DFT results

Compound, System, Theory, Remark, "O 1s binding energy shift without final-state effects, relative to the O average in the defect-free film [eV]", Initial-state O 1s core-level binding energy shift relative to the same atom in the defect-free structure [eV]
InGaZnO₄ (amorphous), "O atom (bonded to 2 Ga and 2 Zn; 3.98 Å from the defect) at interstitial H (charge -1; as a hydroxyl; nearest metals Zn at 2.1 Å, Ga at 2.4 Å, In at 2.5 Å, Zn at 2.6 Å and Zn at 2.7 Å)", r2SCAN meta-GGA, "not checked against measurements; a learned potential made the glass; metals trap two of the electrons, and in HSE06 such forms are almost never as stable as charge +1; includes a lasting rearrangement of the glass; without the cell's charged background, about 0.2 eV higher per unit of positive charge; with the core hole its sign may differ", 0.97, 0.27